Calculated properties

1. free-standing (111) slab of cubic (Fm-3m) ZrO2 with 5 cation layers, at +1.5% biaxial strain, bare, held to its symmetry: r²SCAN+rVV10 (remark: not checked against measurements; keeps its phase only while its symmetry is held) surface formation energy (mean of both faces, relative to the equally strained crystal) 1.40 J/m2, energy relative to the unstrained bulk monoclinic (P21/c) phase 553.2 meV per cation, energy relative to the most stable structure found for this film 55 meV per cation, vacuum-level difference ΔE_vac between the two sides (absolute value) 0.00 eV
2. M-phase (P21/c) HfO2 (-101) film with 8 layers of metal ions and vacuum on both sides, with 1 HCl taken up on each face per 35 Å² cell: r²SCAN on r²SCAN+rVV10 geometries (remark: not checked against measurements) surface formation energy (mean of both faces, relative to the crystal and free HCl at 0 K) 0.52 J/m2, ΔE vs. bulk m-phase (P21/c) and free HCl at 0 K 141.1 meV per cation, ΔE_ads per HCl vs. the bare slab (exothermic if negative) -2.369 eV
3. substrate-free Hf0.5Zr0.5O2 film with a thickness of 4 cation layers, cut parallel to the (100) plane of the polar Pca21 crystal, polar axis c, Hf and Zr in alternate planes, with 2 × (O replaced by 2 F) on each face per 26 Å² cell: r²SCAN+rVV10 (remark: not checked against measurements) surface formation energy (mean of both faces, relative to the crystal and free HF and H2O at 0 K) -1.09 J/m2, E_rel w.r.t. bulk monoclinic P21/c, HF(g) and H2O(g) at 0 K -395.5 meV per cation, E_rel of the parent crystal (reference: bulk monoclinic P21/c) 38.7 meV per cation, surface reaction energy for HF on the bare film, per O swapped for 2 F with H2O eliminated (negative if downhill) -2.323 eV, vacuum level offset ΔE_vac (positive polar face minus negative polar face) -0.03 eV, ionization energy shift with respect to the bare film (referenced to the bulk band edge, average of both faces) 1.62 eV
4. (0001)-cut slab of B4 (wurtzite, P63mc) AlN with 3 cationic layers and vacuum on both sides, 2×2 cell, with 1 × (N³⁻ added on the positive face and N³⁻ taken off on the negative face) per 33 Å² cell: r²SCAN on r²SCAN+rVV10 geometries (remark: not checked against measurements; unsure, as the film's gap is nearly or fully closed in r2SCAN+rVV10) surface formation energy (mean of both faces) 3.39 J/m2, energy relative to bulk wurtzite (P63mc) 1174.9 meV per cation, vacuum level offset ΔE_vac (positive polar face minus negative polar face) -0.14 eV
5. a free-standing (100) film of 6 cation layers cut from θ (C2/m) Al2O3, indexed on a 11.8 × 2.9 × 5.6 Å cell, at -2% biaxial strain, bare: PBEsol on r²SCAN+rVV10 geometries (remark: not checked against measurements) surface formation energy (mean of both faces, relative to the equally strained crystal) 0.65 J/m2, energy relative to the bulk α (corundum, R-3c) phase without strain 230.1 meV per cation, energy of the equally strained crystal that it was cut from relative to the bulk α (corundum, R-3c) phase without strain 124.0 meV per cation, vacuum-level difference ΔE_vac between the two sides (absolute value) 0.00 eV
6. (10-10)-cut slab of B4 (wurtzite, P63mc) GaN with 6 cationic layers and vacuum on both sides, 2×1 cell, with 3 HF taken up on each face per 33 Å² cell: LDA on r²SCAN+rVV10 geometries (remark: not checked against measurements) surface formation energy (mean of both faces, relative to the crystal and free HF at 0 K) -1.21 J/m2, E_rel (refs. bulk P63mc WZ and free HF, 0 K) -207.7 meV per cation, ΔE_ads per HF vs. the bare slab (exothermic if negative) -2.148 eV
7. free-standing rutile (P42/mnm) SnO2(001) slab with 3 cation layers, bare: LDA on r²SCAN+rVV10 geometries (remark: not checked against measurements) surface formation energy (mean of both faces) 2.40 J/m2, formation energy from the bulk rutile polymorph (P42/mnm) 2249.8 meV per cation, vacuum-level difference ΔE_vac between the two sides (absolute value) 0.00 eV